r2SCAN meta-GGA gives the (001) surface of Co5Ga6 (space group Immm) (18.0 Å film) a N(E) within ~0.2 eV of EF of 0.506 states/eV per atom.
HSE06 hybrid DFT predicts that the (100) facet of CaPd2Zn2 (space group No. 139) (8.2 Å film) has a N(E) within ~0.2 eV of EF of 0.290 states/eV per atom.
WC predicts that the (001) facet of Pd3Ag8 (space group No. 12) (9.8 Å film) has a N(E) within ~0.2 eV of EF of 0.309 states/eV per atom.
r2SCAN meta-GGA predicts that CoPtNi5 (space group No. 160) has a N(E) within ~0.2 eV of EF of 1.048 states/eV per atom, a spin polarisation near the Fermi level of -73.37 % and a largest atomic spin magnetic moment of 1.939 μ_B.
HSE06 hybrid DFT predicts that SrRhGa (space group No. 129) has a N(E) within ~0.2 eV of EF of 0.174 states/eV per atom.
r²SCAN+SOC gives the (110) surface of AuCu2 (space group I4/mmm) (4.3 Å film) a N(E) within ~0.2 eV of EF of 0.334 states/eV per atom.
r²SCAN+D3(BJ)-ATM gives the (111) facet of Pd6Zn2B (space group No. 225) (9.1 Å film) (remark: doubtful) a N(E) within ~0.2 eV of EF of 0.233 states/eV per atom.
r2SCAN meta-GGA gives the (100) facet of SrPdZnSn2 (space group No. 129) (4.5 Å film) a N(E) within ~0.2 eV of EF of 0.532 states/eV per atom.
PBEsol+SOC gives MnCoPt2Ni2 (space group No. 10) a N(E) within ~0.2 eV of EF of 1.166 states/eV per atom, a largest atomic spin magnetic moment of 3.382 μ_B and a magnitude of the largest atomic orbital magnetic moment of 0.065 μ_B.
r²SCAN+SOC predicts that the (11-20) facet of IrB3 (space group No. 194) (4.4 Å film) has a N(E) within ~0.2 eV of EF of 0.438 states/eV per atom.
DFT (PBEsol) gives the (100) facet of Ag2SbF8 (space group No. 12) (10.0 Å film) a N(E) within ~0.2 eV of EF of 0.293 states/eV per atom.
r2SCAN meta-GGA predicts that the (101) surface of Mg4SnSb (space group P4/mmm) (15.7 Å film) has a N(E) within ~0.2 eV of EF of 0.415 states/eV per atom.
OFR2 predicts that Ca2AuGa (space group No. 38) has a N(E) within ~0.2 eV of EF of 0.804 states/eV per atom and an average electron speed at the Fermi level of 4.265 10⁵ m/s.
r2SCAN meta-GGA gives the (001) facet of ZrCuGe (space group No. 129) (13.3 Å film) a N(E) within ~0.2 eV of EF of 0.453 states/eV per atom.
DFT (PBEsol) gives a film, in (11-20) orientation, of TaNi2P2 (about 15 Å thick (on the ordered crystal's own axes)) a N(E) within ~0.2 eV of EF of 0.566 states/eV per atom.
DFT (PBEsol) predicts that the (11-20) surface of Hf4C2SbAs (space group P-6m2) (5.1 Å film) has a N(E) within ~0.2 eV of EF of 0.444 states/eV per atom.
r²SCAN+D3(BJ) predicts that the (100) facet of SrNbIr (space group No. 129) (6.8 Å film) has a N(E) within ~0.2 eV of EF of 1.323 states/eV per atom.
HSE06 hybrid DFT gives the (110) facet of SrFeN2 (space group No. 14) (8.8 Å film) a N(E) within ~0.2 eV of EF of 0.176 states/eV per atom.
HSE06 hybrid DFT predicts that Y4SnTe4 (space group C2/m) has a N(E) within ~0.2 eV of EF of 0.043 states/eV per atom.
r2SCAN meta-GGA predicts that the (11-20) surface of ScPt4Al3 (space group R-3m) (4.3 Å film) (remark: doubtful) has a N(E) within ~0.2 eV of EF of 0.567 states/eV per atom.
HISS gives the (001) facet of Au8CuIn2 (space group No. 71) (5.9 Å film) (remark: doubtful) a N(E) within ~0.2 eV of EF of 0.218 states/eV per atom.
vdW-DF-cx predicts that a film, in (10-10) orientation, of MnNi5 (about 7 Å thick ({11-20} on the underlying hexagonal axes), with Pt for the outermost Ni) has a N(E) within ~0.2 eV of EF of 1.598 states/eV per atom, a spin polarisation near the Fermi level of -16.86 % and a largest atomic spin magnetic moment of 3.168 μ_B.
r2SCAN meta-GGA predicts that the (100) facet of UFe4Sn2 (space group No. 136) (10.6 Å film) (remark: doubtful) has a N(E) within ~0.2 eV of EF of 0.857 states/eV per atom, a spin polarisation near the Fermi level of -36.44 % and a largest atomic spin magnetic moment of 2.932 μ_B.
vdW-DF2 gives La2YNi2B2N3 (space group No. 139) a N(E) within ~0.2 eV of EF of 0.479 states/eV per atom.
DFT-LDA gives a film, in (001) orientation, of SrMgZn (about 8 Å thick (on the ordered crystal's own axes), with Eu for the outermost Sr) a N(E) within ~0.2 eV of EF of 1.162 states/eV per atom, a spin polarisation near the Fermi level of 35.91 % and a largest atomic spin magnetic moment of 6.836 μ_B.
DFT (PBEsol) gives the (110) facet of Ta2MnFe (space group No. 225) (6.4 Å film) a N(E) within ~0.2 eV of EF of 1.033 states/eV per atom, a spin polarisation near the Fermi level of -24.23 % and a largest atomic spin magnetic moment of 0.748 μ_B.
MS1 predicts that the (100) facet of V3Si2 (space group No. 127) (6.3 Å film) has a N(E) within ~0.2 eV of EF of 0.994 states/eV per atom.
DFT (PBEsol) predicts that the (110) surface of VRh3Ga2 (space group P4/mmm) (6.0 Å film) has a N(E) within ~0.2 eV of EF of 0.756 states/eV per atom.
HSE06 hybrid DFT predicts that the (100) facet of Ru2PtAl3 (space group No. 65) (8.4 Å film) has a N(E) within ~0.2 eV of EF of 0.332 states/eV per atom.
DFT (PBEsol) gives the (110) facet of CaPdBi (space group No. 216) (7.1 Å film) a N(E) within ~0.2 eV of EF of 0.737 states/eV per atom.
BEEF-vdW predicts that ScPtCu (space group I4mm) has a N(E) within ~0.2 eV of EF of 0.528 states/eV per atom and an average electron speed at the Fermi level of 4.272 10⁵ m/s.
SG4 predicts that the (010) facet of ZrCoSi (space group No. 62) (3.8 Å film) has a N(E) within ~0.2 eV of EF of 1.120 states/eV per atom.